DFT results

SiH3N(CH3)2 adsorbed on Co/Si-terminated CoSi(100) precovered with 13.7 Si per nm², 1.17 nm² cell; rev-vdW-DF2 (remark: this method missed its lab check on clean surfaces); energy of adsorption (negative = exothermic): -0.97 eV
ZnO, Li_Zn–In_Zn, charge 0, atom: Li with 4 O at 1.94 to 2.00 Å, part of the defect; r²SCAN ΔSCF (remark: such values missed their lab check, which had only other elements); Li 1s core-level shift with respect to Li_Zn in the -1 charge state: 0.48 eV; initial-state Li 1s binding-energy shift with respect to the Li_Zn defect with charge -1: 0.50 eV; final-state relaxation contribution to the Li 1s BE shift (reference: Li on the Zn sublattice at charge -1): -0.02 eV
alpha-Al₂O₃ (#167), Y_Al–La_Al, charge +2, spin 1, about C1 symmetry, nucleus: O with 3 Al at 1.87 to 2.01 Å and 1 O at 2.11 Å, with the most spin; r²SCAN on HSE06 geometries (remark: in a test radical the isotropic part was over 25% off the all-electron value); a_iso(¹⁷O): -40.9 MHz; uniaxial hyperfine constant b of the oxygen-17 nucleus (A∥ = a + 2b): -42.4 MHz
SiH₃Cl* → SiH₂Cl* + H* step on Si-terminated NbSi₂(101̄2) at a N(CH₃)₂ precoverage of 3.9 nm⁻², 1.53 nm² cell; rev-vdW-DF2 (remark: this method missed its lab check on clean surfaces' barriers; the layer rearranges into a higher form than its reference, and a lower one may exist; it binds differently on the clean surface); transition-state energy relative to that on the clean surface, both referenced to the gas phase: 0.79 eV